Task: estimate the DFT-r2SCAN result for Co$_{3}$PdZr$_{2}$Si$_{4}$ in C222, No. 21.
Answer: speed of sound (shear waves, polycrystal) 3.905 km s⁻¹ and Debye temperature derived from elastic moduli 538.2 K

Q: What does DFT-PBEsol give for Nb$_{2}$WGe$_{6}$ in C222, No. 21?
A: The speed of sound (shear waves, polycrystal) is 3.561 km s⁻¹ and the Debye temperature derived from elastic moduli is 469.4 K.

Q: What does EAM (force field) give for Co$_{2}$PtNi$_{9}$ in P$\bar{3}$m1, No. 164?
A: The speed of sound (shear waves, polycrystal) is 2.714 km s⁻¹ and the Debye temperature derived from elastic moduli is 406.1 K.

Task: estimate the DFT-r2SCAN result for CoNi$_{3}$Ag$_{2}$Al$_{6}$ in I4mm, No. 107.
Answer: speed of sound (shear waves, polycrystal) 3.030 km s⁻¹ and Debye temperature derived from elastic moduli 428.1 K

Task: estimate the DFT-r2SCAN result for MgAg$_{2}$SiTe$_{3}$S in Cm, No. 8.
Answer: speed of sound (shear waves, polycrystal) 1.739 km s⁻¹ and Debye temperature derived from elastic moduli 190.6 K

Task: estimate the EAM (force field) result for Ag$_{4}$Cu$_{3}$Ni$_{2}$ in C2/m, No. 12.
Answer: speed of sound (shear waves, polycrystal) 1.599 km s⁻¹ and Debye temperature derived from elastic moduli 221.1 K

Q: What does SevenNet-0 (machine-learned potential) give for Hf$_{10}$NiPd in C2/m, No. 12 (remark: doubtful: it relaxed to a cell whose proportions differ from the given one's by over 8%)?
A: The speed of sound (shear waves, polycrystal) is 1.139 km s⁻¹ and the Debye temperature derived from elastic moduli is 140.3 K.

Task: estimate the MACE-MPA-0 (machine-learned potential) result for La$_{2}$Mn$_{2}$Rh$_{3}$B$_{4}$ in Fmmm, No. 69.
Answer: speed of sound (shear waves, polycrystal) 2.773 km s⁻¹ and Debye temperature derived from elastic moduli 380.5 K

Task: estimate the PET-MAD-S 1.6 (machine-learned potential) result for In4AgAu3As8 in P-1 (remark: doubtful: it relaxed to a cell whose proportions differ from the given one's by over 8%).
Answer: speed of sound (shear waves, polycrystal) 1.636 km s⁻¹ and Debye temperature derived from elastic moduli 192.1 K

Q: What does PET-OMat-S (machine-learned potential) give for Mn$_{2}$NbGe in Ama2, No. 40?
A: The speed of sound (shear waves, polycrystal) is 2.596 km s⁻¹ and the Debye temperature derived from elastic moduli is 360.0 K.

Q: What does SevenNet-l3i5 (machine-learned potential) give for Hf$_{3}$TiNi$_{4}$Ga$_{2}$Bi$_{2}$ in C2, No. 5?
A: The speed of sound (shear waves, polycrystal) is 1.787 km s⁻¹ and the Debye temperature derived from elastic moduli is 226.6 K.

Q: What does SevenNet-l3i5 (machine-learned potential) give for La4B2O3N2 in Cm?
A: The speed of sound (shear waves, polycrystal) is 2.647 km s⁻¹ and the Debye temperature derived from elastic moduli is 361.9 K.

Q: What does PET-OMAD-S (machine-learned potential) give for Ba$_{3}$SrAu$_{6}$ in Amm2, No. 38?
A: The speed of sound (shear waves, polycrystal) is 1.195 km s⁻¹ and the Debye temperature derived from elastic moduli is 130.5 K.

Task: estimate the PET-OMat-S (machine-learned potential) result for Ta$_{4}$CoRu$_{7}$Al$_{4}$ in P$\bar{4}$3m, No. 215.
Answer: speed of sound (shear waves, polycrystal) 3.190 km s⁻¹ and Debye temperature derived from elastic moduli 432.9 K

Task: estimate the DFT-PBEsol result for Na$_{4}$GaI$_{5}$ in C2/m, No. 12.
Answer: speed of sound (shear waves, polycrystal) 1.497 km s⁻¹ and Debye temperature derived from elastic moduli 154.8 K

Q: What does DFT-PBEsol give for YAgS$_{2}$ in C2, No. 5?
A: The speed of sound (shear waves, polycrystal) is 2.317 km s⁻¹ and the Debye temperature derived from elastic moduli is 279.6 K.

Task: estimate the PET-OMat-S (machine-learned potential) result for PtPdV$_{6}$Si$_{3}$Ge in Pm, No. 6.
Answer: speed of sound (shear waves, polycrystal) 2.676 km s⁻¹ and Debye temperature derived from elastic moduli 373.5 K

Q: What does SevenNet-l3i5 (machine-learned potential) give for V$_{8}$CrW$_{3}$ in C2/m, No. 12?
A: The speed of sound (shear waves, polycrystal) is 2.353 km s⁻¹ and the Debye temperature derived from elastic moduli is 329.8 K.

Task: estimate the DFT (LDA) result for SrCaRhAgN in Pmmm, No. 47.
Answer: speed of sound (shear waves, polycrystal) 2.709 km s⁻¹ and Debye temperature derived from elastic moduli 335.4 K

Task: estimate the MACE-MPA-0 (machine-learned potential) result for Al$_{3}$InO$_{6}$ in Cm, No. 8.
Answer: speed of sound (shear waves, polycrystal) 4.105 km s⁻¹ and Debye temperature derived from elastic moduli 615.9 K

Q: What does SevenNet-0+D3(BJ) (machine-learned potential) give for Zr$_{2}$SeS in Pc, No. 7?
A: The speed of sound (shear waves, polycrystal) is 2.734 km s⁻¹ and the Debye temperature derived from elastic moduli is 345.0 K.

Task: estimate the DFT-r2SCAN result for Cd$_{3}$ZnTe$_{2}$Se$_{2}$ in C2, No. 5.
Answer: speed of sound (shear waves, polycrystal) 1.758 km s⁻¹ and Debye temperature derived from elastic moduli 189.2 K

Q: What does DFT-r2SCAN give for MgYScPd$_{3}$ in I4/mmm, No. 139?
A: The speed of sound (shear waves, polycrystal) is 2.143 km s⁻¹ and the Debye temperature derived from elastic moduli is 271.6 K.

Task: estimate the MACE-MPA-0 (machine-learned potential) result for BaSrCa$_{2}$Au$_{4}$In$_{4}$ in C2/m, No. 12.
Answer: speed of sound (shear waves, polycrystal) 1.522 km s⁻¹ and Debye temperature derived from elastic moduli 167.9 K